Within PET-OMat-S (machine-learned potential), AgIn4Ni (space group No. 123) (pressure: 6 GPa) is found to have a mean atomic volume of 20.7 Å^3/atom.
N4ZnZr3 (space group No. 139) was studied in r²SCAN, where its mean atomic volume equals 11.7 Å^3/atom.